We ran r²SCAN on an O atom (bonded to 1 In and 2 Ga; 2.86 Å from the defect) at interstitial H (charge -1; as H on metal; nearest metals Zn at 1.6 Å, Zn at 1.7 Å, Ga at 3.0 Å, In at 3.1 Å and Zn at 3.1 Å) in low-density amorphous InGaZnO$_{4}$ (5.24 g/cm³) (remark: such values missed their lab check; a learned potential made the glass; usually not the lowest form at this charge; includes a lasting rearrangement of the glass) and found that its oxygen-17 quadrupolar coupling C_Q is 5.92 MHz and its asymmetry η$_{Q}$ of the quadrupole coupling tensor is 0.57.
When an O atom (bonded to 3 In and 1 Zn; 2.67 Å from the defect) at interstitial H (charge -1; as H on metal; nearest metals In at 1.7 Å, In at 2.1 Å, Zn at 2.9 Å, Ga at 3.0 Å and In at 3.1 Å) in amorphous In-Ga-Zn oxide (In:Ga:Zn = 4:2:3) is calculated with HSE06 on r²SCAN geometries (remark: such values missed their lab check; a learned potential made the glass; usually not the lowest form at this charge), the oxygen-17 quadrupolar coupling C_Q is -2.24 MHz.
We ran r²SCAN on an O atom (bonded to 2 Ga and 2 Zn; to 2 Ga and 1 Zn without the defect; 3.83 Å from the defect) at interstitial H (charge -1; as H on metal; nearest metals Ga at 1.6 Å, Zn at 2.0 Å, Ga at 2.6 Å, Ga at 2.9 Å and Ga at 3.0 Å) in amorphous phase of In-Ga-Zn-O with 1:3:2 cation stoichiometry (remark: such values missed their lab check; a learned potential made the glass; usually not the lowest form at this charge; the sign means little, as η is near 1) and found that its oxygen-17 quadrupolar coupling C_Q is -3.61 MHz and its asymmetry η$_{Q}$ of the quadrupole coupling tensor is 0.91.